Q: What does DFT-r2SCAN give for BaCdLa2O5 (Immm)?
A: The electron effective mass m* is 0.82 m0.

Q: What does MACE-MPA-0 (machine-learned potential) give for V2TiMoSi4 (Pmm2)?
A: The lowest optical-branch frequency at the BZ center (negative for an imaginary mode) is -128.6 1/cm.

Task: estimate the HSEsol+SOC result for Zr3ZnPtNiAl3 (P-6) (remark: doubtful: the average over energy may be far from the value at the Fermi level itself, and can even change the other way).
Answer: average DOS within approximately ±0.2 eV of the Fermi level 0.337 states/eV per atom

Task: estimate the DFT-HSE06 result for LaIn2 (Fd-3m).
Answer: calculated energy band gap 0.00 eV